Computed values

Lu₂Cr₂C₃ in #12, (100) plane strained biaxially by +1.6%, remaining dimensions unchanged; PET-MAD-S 1.6 (machine-learned potential); energy relative to the unstrained cell 5.806 meV/atom; mean in-plane stress, positive in tension 4.358 GPa
Hg₂Mg₃SSe₄ in #160, uniaxial ε_[0001] = +2.4%, ε⊥ = 0; DFT (PBEsol); energy relative to the unstrained cell 3.626 meV/atom; uniaxial stress, positive in tension 1.856 GPa